Simulation summary

r2SCAN+rVV10 gives trigonal Sr<sub>2</sub>SeAt<sub>2</sub> [P-3m1, No. 164] a zz component of the At electric-field-gradient tensor in its principal axis system of 12.4 ×10²¹ V/m² and an electric field gradient asymmetry η at the astatine nucleus of 0.00.
DFT-r2SCAN predicts that rhombohedral Ag<sub>6</sub>CdF<sub>12</sub> [R-3, No. 148] has a zz component of the Ag electric-field-gradient tensor in its principal axis system of 10.3 ×10²¹ V/m², an electric field gradient asymmetry η at the silver nucleus of 0.50, a zz component of the Cd electric-field-gradient tensor in its principal axis system of 2.20 ×10²¹ V/m² and an electric field gradient asymmetry η at the cadmium nucleus of 0.00.
DFT-r2SCAN predicts that cubic Cu<sub>6</sub>ZrWS<sub>8</sub> [F-43m, No. 216] has a zz component of the Cu electric-field-gradient tensor in its principal axis system of 4.94 ×10²¹ V/m², an electric field gradient asymmetry η at the copper nucleus of 0.44, an absolute value of the nuclear quadrupole coupling constant of copper of 26.3 MHz, a highest Cu NQR frequency of 13.5 MHz, a zz component of the Zr electric-field-gradient tensor in its principal axis system of 0.00 ×10²¹ V/m² and a zz component of the W electric-field-gradient tensor in its principal axis system of 0.00 ×10²¹ V/m².
DFT-r2SCAN predicts that orthorhombic CoPd<sub>3</sub>As<sub>2</sub> [Ibam, No. 72] has a zz component of the Co electric-field-gradient tensor in its principal axis system of 0.76 ×10²¹ V/m², an electric field gradient asymmetry η at the cobalt nucleus of 0.06, an absolute value of the nuclear quadrupole coupling constant of cobalt of 7.75 MHz, a highest Co NQR frequency of 1.66 MHz, a zz component of the As electric-field-gradient tensor in its principal axis system of -11.0 ×10²¹ V/m² and an electric field gradient asymmetry η at the arsenic nucleus of 0.45.